DFT results

Compound & Symmetry & System & Functional & Remark & Workfunction [eV] \\
\hline
tetragonal Hf₂CN & P4/nmm & (100) face, thickness t = 8.0 Å & r²SCAN+SOC & - & 3.08 \\
Au3InAl & P21/m & (010) surface, 4.3 Å film & GGA-PBEsol & - & 4.52 \\
NbSiSe & P4/nmm & sheet, 2 layers & r²SCAN+D3(BJ) & doubtful & 4.61 \\
tetragonal SrMnNiAs₂ & I-4m2 & (100) face, thickness t = 6.0 Å & GGA-PBEsol & - & 3.80 \\
tetragonal Sr₄SnP & P4/mmm & (101) face, thickness t = 17.4 Å & r²SCAN+D3(BJ)-ATM+SOC & - & 1.99 \\
orthorhombic SrAgBi & Pnma & (001) face, thickness t = 12.7 Å & GGA-PBEsol & doubtful & 2.46 \\
NiCuAl & Cmcm & (010) surface, 5.9 Å film & HSE & - & 4.58 \\
orthorhombic Mg₈Au₃Bi₂ & Cmmm & (010) face, thickness t = 14.6 Å & HSE12s & - & 4.50 \\